First-principles data

Calculations on a hydrogen–hydrogen defect pair (H_i–H_i) in β-gallium oxide (charge 0) with r2SCAN (remark: such values missed their lab check, which had only other elements) yield an average change in gallium 2p binding energy from its perfect-crystal value for 2 atoms 2.0 Å from the defect center (initial-state approximation) of 0.05 eV, an average change in gallium 2p binding energy from its perfect-crystal value for 3 atoms 2.8 Å from the defect center (initial-state approximation) of 0.07 eV, an initial-state ΔBE(Ga 2p) vs. defect-free crystal (single atom at r = 2.9 Å from defect center) of 0.06 eV, an initial-state ΔBE(Ga 2p) vs. defect-free crystal (single atom at r = 3.2 Å from defect center) of 0.05 eV and an initial-state ΔBE(Ga 2p) vs. defect-free crystal (single atom at r = 4.3 Å from defect center) of -0.09 eV.

Calculations on a carbon–vacancy defect pair (C_As–V_As) in cubic gallium arsenide (charge 0) with r2SCAN (remark: such values missed their lab check, which had only other elements; one k-point can split like atoms by about 0.3 eV) yield an initial-state ΔBE(Ga 2p) vs. defect-free crystal (single atom at r = 1.6 Å from defect center) of 0.41 eV, an initial-state ΔBE(Ga 2p) vs. defect-free crystal (single atom at r = 2.8 Å from defect center) of -0.10 eV, an initial-state ΔBE(Ga 2p) vs. defect-free crystal (single atom at r = 2.9 Å from defect center) of 0.01 eV, an initial-state ΔBE(Ga 2p) vs. defect-free crystal (single atom at r = 3.0 Å from defect center) of 0.41 eV, an initial-state ΔBE(Ga 2p) vs. defect-free crystal (single atom at r = 3.5 Å from defect center) of 0.63 eV and an initial-state Ga 2p BE shift vs. pristine bulk (one atom at 3.9 Å from the defect center, lower-valued of 2 distinct environments there) of -0.06 eV.